Calculated properties

1. Al2Ni3PdTa2 (space group #156): r2SCAN meta-GGA volume 14.0 Å3/atom